Task: estimate the r2SCAN result for Ru in P6$_3$/mmc (under [2$\bar{1}$$\bar{1}$0] uniaxial compressive stress).
Answer: effective elastic modulus of the slowest sound wave at a compressive strain of 10% 133.6 GPa and effective elastic modulus of the slowest sound wave at a compressive strain of 12% 90.3 GPa

Q: What does PBEsol give for Fe in Im$\bar{3}$m (sheared along [$\bar{1}$$\bar{1}$1] on (112), cell otherwise free to relax)?
A: The effective elastic constant of the slowest sound wave at shear strain γ = 17.5% is 9.1 GPa.

Task: estimate the r2SCAN result for SiO2 in P3121 (α-quartz structure, in tension along [10-1-1], other stresses relaxed) (remark: the indices depend on the axes' setting, which may be turned 180° about c from the usual one).
Answer: ρv² of the slowest elastic wave at 4.4% elongation 13.5 GPa

Task: estimate the r2SCAN result for Ta in Im$\bar{3}$m (sheared along [11$\bar{1}$] on (123), cell otherwise free to relax).
Answer: effective elastic constant of the slowest sound wave at shear strain γ = 8.8% 27.1 GPa

Task: estimate the r2SCAN result for GaN in P63mc (wurtzite structure, in biaxial tension in (11-20), equal strains in the plane, free along its normal).
Answer: ρv² of the softest acoustic branch as q → 0 (ε$_{biaxial}$ = 8%) 56.7 GPa and ρv² of the softest acoustic branch as q → 0 (ε$_{biaxial}$ = 12%) 44.1 GPa

Task: estimate the r2SCAN result for Ge in Fd$\bar{3}$m ((111)[11$\bar{2}$] shear at a constant hydrostatic pressure of 4 GPa, other stress components relaxed, stress and strain relative to the hydrostatic state).
Answer: effective elastic constant of the slowest sound wave at shear strain γ = 21% 7.1 GPa

Task: estimate the r2SCAN result for TaN in P$\bar{6}$m2 (WC prototype, [10$\bar{1}$0] tensile loading, all other stresses zero).
Answer: ρv² of the slowest elastic wave at 17.5% elongation 19.5 GPa

Task: estimate the r2SCAN result for Cu in Fm$\bar{3}$m (under [110] uniaxial compressive stress) (remark: past the first instability in r2SCAN).
Answer: effective elastic modulus of the slowest sound wave at a compressive strain of 8% -10.4 GPa, effective elastic modulus of the slowest sound wave at a compressive strain of 12% -39.3 GPa, effective elastic modulus of the slowest sound wave at a compressive strain of 20% -134.3 GPa and effective elastic modulus of the slowest sound wave at a compressive strain of 30% -401.7 GPa

Q: What does r2SCAN give for Rh in Fm$\bar{3}$m (constant hydrostatic P = −2 GPa, tension ∥ [111], other σ$_{ij}$ relaxed, σ and ε referenced to the state under P alone) (remark: run without spin, though a magnetic state lies lower at the highest stress; past the first instability in r2SCAN)?
A: The ρv² of the slowest elastic wave at 10% elongation is 47.4 GPa and the ρv² of the slowest elastic wave at 17.5% elongation is 2.8 GPa.

Task: estimate the r2SCAN result for WSi$_2$ in I4/mmm (C11b-type, [100] tensile test with a constant 2 GPa hydrostatic tensile preload, lateral and shear stresses relaxed, stress and strain zeroed at the preload) (remark: past the first instability in r2SCAN).
Answer: ρv² of the slowest elastic wave at 15% elongation 27.0 GPa

Q: What does r2SCAN give for InP in F$\bar{4}$3m (uniaxial tension along [100] superimposed on a constant hydrostatic pressure of 8 GPa, other stress components relaxed, stress and strain relative to the hydrostatic state)?
A: The ρv² of the slowest elastic wave at 12.5% elongation is 5.3 GPa and the ρv² of the slowest elastic wave at 17.5% elongation is 1.0 GPa.

Q: What does r2SCAN give for Au in Fm$\bar{3}$m (sheared along [11$\bar{2}$] on (111), cell otherwise free to relax)?
A: The effective elastic constant of the slowest sound wave at shear strain γ = 7% is 2.0 GPa.

Q: What does r2SCAN give for CoAl in Pm-3m (in tension along [111], other stresses relaxed) (remark: run without spin, though a magnetic state lies lower at the highest stress)?
A: The ρv² of the slowest elastic wave at 20% elongation is 20.2 GPa.

Q: What does r2SCAN give for C in Fd$\bar{3}$m ([210] tensile deformation with full transverse and shear relaxation) (remark: past the first instability in r2SCAN)?
A: The ρv² of the slowest elastic wave at 20% elongation is -4.6 GPa.

Q: What does r2SCAN give for CoSi$_2$ in Fm$\bar{3}$m (CaF2-type, [111] compression, all other stresses relaxed to zero) (remark: past the first instability in r2SCAN)?
A: The effective elastic modulus of the slowest sound wave at a compressive strain of 8% is -2.7 GPa, the effective elastic modulus of the slowest sound wave at a compressive strain of 12% is -45.9 GPa and the effective elastic modulus of the slowest sound wave at a compressive strain of 18% is -130.4 GPa.

Q: What does r2SCAN give for ZrN in Fm-3m (in tension along [100], other stresses relaxed)?
A: The ρv² of the slowest elastic wave at 5% elongation is 108.5 GPa and the ρv² of the slowest elastic wave at 7.5% elongation is 94.4 GPa.

Task: estimate the r2SCAN result for MoSi2 in I4/mmm (C11b structure, under a constant hydrostatic pressure of 8 GPa, in tension along [001], other stresses relaxed, stress and strain counted from the hydrostatic state) (remark: past the first instability in r2SCAN).
Answer: ρv² of the slowest elastic wave at 12.5% elongation 85.8 GPa, ρv² of the slowest elastic wave at 15% elongation 60.3 GPa and ρv² of the slowest elastic wave at 17.5% elongation 31.9 GPa

Task: estimate the r2SCAN result for Ir in Fm$\bar{3}$m (relaxed shear on the (111) plane in the [11$\bar{2}$] direction at a fixed hydrostatic pressure of −2 GPa, stress and strain measured from equilibrium at that pressure) (remark: past the first instability in r2SCAN).
Answer: effective elastic constant of the slowest sound wave at shear strain γ = 12.2% 56.0 GPa

Task: estimate the r2SCAN result for W in Im-3m (under a constant hydrostatic pressure of 8 GPa, in tension along [100], other stresses relaxed, stress and strain counted from the hydrostatic state).
Answer: ρv² of the slowest elastic wave at 12.5% elongation 34.8 GPa

Task: estimate the r2SCAN result for SiC in P6$_3$mc (4H structure, (0001)[1$\bar{1}$00] shear strain applied, other strain components free to relax).
Answer: effective elastic constant of the slowest sound wave at shear strain γ = 28% 30.2 GPa

Task: estimate the r2SCAN result for GaAs in F$\bar{4}$3m (under [110] uniaxial compressive stress) (remark: past the first instability in r2SCAN).
Answer: effective elastic modulus of the slowest sound wave at a compressive strain of 16% -1.7 GPa